[vdW-DF-cx] Al4Te3S3 in Cm (remark: doubtful: it includes the strain energy of another functional's geometry): ΔE_mix vs. I41md Al2S3 and I41md Al2Te3 = -33.92 meV per atom
[r²SCAN] Ni2AlGe3 in C222_1: enthalpy of formation = -0.26 eV per atom
[DFT-LDA] PbSnTe2 in R-3m (remark: doubtful: it includes the strain energy of another functional's geometry): enthalpy of formation = -0.31 eV per atom
[HSE] HgZnSe2(100) slab in Pna2_1, thickness t = 7.2 Å: γ_surf = 0.20 J/m²
[HSE] LaRhBN in P4/nmm: electronic density of states near the Fermi level (within about 0.2 eV) = 0.170 states/eV per atom
[MS1] CdHg4SSe4 in F222: computed highest occupied to lowest unoccupied eigenvalue gap = 0.000 eV
[vdW-DF-cx] SrPd2Si2, thin (100)-oriented layer, thickness ~8 Å, Pt replacing the outermost Pd atoms: electronic density of states near the Fermi level (within about 0.2 eV) = 0.441 states/eV per atom
[GGA-PBEsol] CoPt3 in Pmmm: electronic density of states near the Fermi level (within about 0.4 eV) = 1.262 states/eV per atom, spin polarisation in the vicinity of the Fermi level = -22.75 %, maximum local spin moment = 1.982 μB; vs measured: CoPt3 (Cu3Au type, Pm-3m): ordered moment = 1.64 μB (for Co, atomically ordered)